Task: estimate the r2SCAN meta-GGA result for a (001) film of Au2Cu3Al2 (about 13 Å thick (on the ordered crystal's own axes), with Ga for the outermost Al).
Answer: density of states within about 0.2 eV of the Fermi level 0.369 states/eV per atom

Q: What does HSE06 hybrid DFT give for the TaNb2WC4(11-20) surface in No. 160 (7.8 Å film)?
A: The density of states within about 0.2 eV of the Fermi level is 0.282 states/eV per atom.

Q: What does TASK give for a 2D form of TaSnSe4 in No. 12 (1 layer)?
A: The density of states within about 0.2 eV of the Fermi level is 0.397 states/eV per atom.

Task: estimate the HSE06 hybrid DFT result for the Ta5Nb4Pt(101) surface in No. 123 (9.6 Å film).
Answer: density of states within about 0.2 eV of the Fermi level 0.722 states/eV per atom

Task: estimate the r2SCAN meta-GGA result for the Hf2CBi(11-20) surface in No. 194 (5.1 Å film).
Answer: density of states within about 0.2 eV of the Fermi level 0.520 states/eV per atom

Task: estimate the WC result for the Pd4Au3Al(100) surface in No. 139 (10.2 Å film).
Answer: density of states within about 0.2 eV of the Fermi level 0.319 states/eV per atom

Q: What does r2SCAN+D4 give for Ga4BP4Sb in No. 160?
A: The density of states within about 0.2 eV of the Fermi level is 0.092 states/eV per atom.

Task: estimate the TASK result for Zr2AlC in No. 166.
Answer: density of states within about 0.2 eV of the Fermi level 0.267 states/eV per atom and mean Fermi velocity 5.946 10⁵ m/s

Q: What does DFT (PBEsol) give for the La3BiSe2(10-10) surface in No. 164 (3.8 Å film) (remark: doubtful)?
A: The density of states within about 0.2 eV of the Fermi level is 0.334 states/eV per atom.

Q: What does DFT-LDA give for a thin (100)-oriented layer of CaZnGa3 (about 8 Å thick) (remark: doubtful)?
A: The density of states within about 0.2 eV of the Fermi level is 0.471 states/eV per atom.

Task: estimate the r2SCAN meta-GGA result for the Ti2Co(100) surface in No. 140 (8.7 Å film).
Answer: density of states within about 0.2 eV of the Fermi level 1.043 states/eV per atom

Task: estimate the HISS result for BaLa2Pt in No. 166.
Answer: density of states within about 0.2 eV of the Fermi level 1.195 states/eV per atom and mean Fermi velocity 2.041 10⁵ m/s

Task: estimate the optB88-vdW result for the Mg3Rh2Zn4(100) surface in No. 12 (8.3 Å film).
Answer: density of states within about 0.2 eV of the Fermi level 0.340 states/eV per atom

Task: estimate the optB88-vdW result for the HfTiInN(11-20) surface in No. 164 (7.9 Å film) (remark: doubtful).
Answer: density of states within about 0.2 eV of the Fermi level 0.613 states/eV per atom

Q: What does DFT (PBEsol) give for the PtB(100) surface in No. 139 (7.6 Å film)?
A: The density of states within about 0.2 eV of the Fermi level is 0.460 states/eV per atom.

Q: What does r2SCAN+SOC give for the (110) surface of Au5Cu in P4/mmm (4.0 Å film)?
A: The density of states within about 0.2 eV of the Fermi level is 0.335 states/eV per atom.

Q: What does TASK give for the (100) surface of BaAl2Sn2 in P4/nmm (5.1 Å film) (remark: doubtful)?
A: The density of states within about 0.2 eV of the Fermi level is 0.304 states/eV per atom.

Task: estimate the r2SCAN+D3(BJ)-ATM+SOC result for the (101) surface of Hf5PtZn4 in P4/mmm (9.7 Å film).
Answer: density of states within about 0.2 eV of the Fermi level 0.740 states/eV per atom

Task: estimate the r2SCAN meta-GGA result for the (010) surface of Sr2IrAuIn4 in Amm2 (6.7 Å film) (remark: doubtful).
Answer: density of states within about 0.2 eV of the Fermi level 0.622 states/eV per atom

Q: What does r2SCAN meta-GGA give for the (100) surface of LaCuRhGe2 in I-4m2 (6.3 Å film)?
A: The density of states within about 0.2 eV of the Fermi level is 0.533 states/eV per atom.

Q: What does r2SCAN-L give for BaPdAgZn in No. 160?
A: The density of states within about 0.2 eV of the Fermi level is 0.396 states/eV per atom and the mean Fermi velocity is 5.718 10⁵ m/s.

Task: estimate the DFT (PBEsol) result for the Ru5Pt4(001) surface in No. 139 (5.7 Å film).
Answer: density of states within about 0.2 eV of the Fermi level 1.185 states/eV per atom

Task: estimate the DFT-LDA result for the (11-20) surface of SnSi3CGe3 in R3m (9.6 Å film).
Answer: density of states within about 0.2 eV of the Fermi level 0.241 states/eV per atom

Q: What does r2SCAN+D3(BJ) give for the V3B3C(001) surface in No. 63 (5.9 Å film)?
A: The density of states within about 0.2 eV of the Fermi level is 0.486 states/eV per atom.

Q: What does r2SCAN+SOC give for the (101) surface of Sr2Pd in I4/mcm (5.1 Å film)?
A: The density of states within about 0.2 eV of the Fermi level is 0.537 states/eV per atom.

Q: What does DFT (PBEsol) give for the BaNi2Ge(11-20) surface in No. 166 (8.2 Å film) (remark: doubtful)?
A: The density of states within about 0.2 eV of the Fermi level is 0.816 states/eV per atom.

Q: What does r2SCAN meta-GGA give for the ordered TiIn0.5Ga0.5(110) surface in No. 123 (4.1 Å film)?
A: The density of states within about 0.2 eV of the Fermi level is 2.100 states/eV per atom.

Q: What does EV93 give for the (110) surface of VMn2Zn in P4/mmm (4.1 Å film) (remark: doubtful)?
A: The density of states within about 0.2 eV of the Fermi level is 0.997 states/eV per atom, the spin polarisation near the Fermi level is -33.47 % and the largest spin moment on one atom is 2.755 μB.

Q: What does DFT (PBEsol) give for Fe2Ga3 in No. 164?
A: The density of states within about 0.2 eV of the Fermi level is 0.667 states/eV per atom, the spin polarisation near the Fermi level is -57.65 %, the shear modulus (Hill average) is 61.98 GPa, the Young's modulus (Hill average) is 159.2 GPa, the elastic constant C11 is 206.4 GPa and the elastic constant C12 is 107.0 GPa.

Q: What does rev-vdW-DF2 give for the (10-10) surface of MgPt2Ga in P63/mmc (11.0 Å film)?
A: The density of states within about 0.2 eV of the Fermi level is 0.408 states/eV per atom.

Task: estimate the HSE06 hybrid DFT result for the Nb2WSi2(100) surface in No. 127 (9.8 Å film).
Answer: density of states within about 0.2 eV of the Fermi level 0.395 states/eV per atom

Q: What does DFT (PBEsol) give for a thin (110)-oriented layer of Cs2Rh2NiS4 (about 8 Å thick (on the ordered crystal's own axes), with O for the outermost S)?
A: The density of states within about 0.2 eV of the Fermi level is 0.616 states/eV per atom, the spin polarisation near the Fermi level is 5.60 % and the largest spin moment on one atom is 0.404 μB.